{"formula": "Ca3Y3Sn4", "sg": "Amm2", "xc": "r²SCAN", "V/N [Å3/atom]": 29.6}
{"formula": "FeCoRh6", "sg": "No. 123", "xc": "r²SCAN", "interband ε2 at 0.5 eV": 122, "interband ε2 at 0.75 eV": 94, "interband ε2 at 1 eV": 90, "interband ε2 at 1.25 eV": 56, "interband ε2 at 1.5 eV": 48, "interband ε2 at 2 eV": 34}
{"formula": "YAuZnGa2", "sg": "No. 119", "xc": "r²SCAN", "Vzz(Y) [×10²¹ V/m²]": 2.63, "asymmetry parameter of the electric field gradient at Y": 0.00, "Vzz(Zn) [×10²¹ V/m²]": -1.85, "asymmetry parameter of the electric field gradient at Zn": 0.00, "magnitude of the Zn quadrupole coupling constant [MHz]": 5.45, "Zn NQR frequency ν_NQR (highest line) [MHz]": 1.64}
{"formula": "La3DyO6", "sg": "No. 148", "xc": "r²SCAN", "energy spacing of the two uppermost valence bands [eV]": 0.00}
{"formula": "TlGdMo2O8", "sg": "P-3m1", "xc": "r²SCAN", "m*_DOS (electrons) [m_0]": 2.9, "effective conduction band density of states (300 K) [cm⁻³]": 1.3e+20, "energy of the next same-spin conduction band above the lowest conduction band [eV]": 0.00, "ΔE from CBM to opposite-spin CBM [eV]": 0.12, "effective hole mass [m_0]": 2.3, "density of states effective mass of holes [m_0]": 2.1}
{"formula": "Mg2Au8Al", "sg": "No. 71", "xc": "r²SCAN", "interband ε2 at 3 eV": 7.0, "interband ε2 at 5 eV": 4.2}
{"formula": "junitoite (CaZn2Si2O7·H2O)", "xc": "r²SCAN", "compression modulus [GPa]": 101}
{"formula": "rocksalt strontium monoxide", "xc": "r2SCAN shifted to the HSE06 gap", "energy at which direct absorption first reaches 10 per micrometre [eV]": 5.20, "589 nm absorption coefficient due to k-conserving transitions [per μm]": 0.00, "theoretical maximum power conversion efficiency of a 0.5 μm thick solar cell from direct absorption [%]": 0.0}